Calculated properties

When strontium-doped HfO₂ in the polar Pca2_1 phase, Sr on 6.25% of cation sites with compensating V_O on 3.12% of O sites ((111) film, -2% biaxial strain, one Hf₃₀Sr₂O₆₂ SQS, lowest-barrier unconstrained switching path found, 32 f.u.) is calculated with r²SCAN (remark: not checked against measurements; the path passes a structure below both polar states), the activation barrier for ferroelectric switching is 23.2 meV per formula unit. When Y/H co-substituted polar orthorhombic Hf₀.₅Zr₀.₅O₂, Y at 6.25% of the cation sublattice and H at 3.12% of the anion sublattice (unstressed, one Hf₁₅Zr₁₅Y₂O₆₂H₂ SQS, uniform polarization inversion, SA-type oxygen displacement across the cation planes, Pbcm structure on the path) is calculated with r²SCAN (remark: not checked against measurements), the activation barrier for ferroelectric switching is 153.3 meV per formula unit, the ΔE(reversed − initial), same dopant site occupancy is 1.4 meV per formula unit and the c-axis spontaneous polarization, half the polarization change on switching is 67.3 μC cm⁻². When V/N co-substituted polar orthorhombic ZrO₂, V at 12.5% of the cation sublattice and N at 6.25% of the anion sublattice (no applied stress, one quasirandom Zr₂₈V₄O₆₀N₄ supercell, lowest-energy route found for polarity inversion of 32 f.u., path unconstrained) is calculated with r²SCAN (remark: not checked against measurements; the polar phase is strongly distorted; a more distorted form of the stress-free polar phase is lower; its saddle is one of uniform reversal), the activation barrier for ferroelectric switching is 19.2 meV per formula unit. When calcium-doped Hf₀.₂₅Zr₀.₇₅O₂ in the polar Pca2_1 phase, Ca on 3.12% of cation sites with compensating V_O on 1.56% of O sites (zero external stress, single Zr₂₄Hf₇CaO₆₃ SQS cell, concerted ferroelectric switching via tetragonal geometry) is calculated with r²SCAN (remark: not checked against measurements), the activation barrier for ferroelectric switching is 38.1 meV per formula unit, the ΔE(reversed − initial), same dopant site occupancy is 15.4 meV per formula unit and the c-axis spontaneous polarization, half the polarization change on switching is 47.0 μC cm⁻².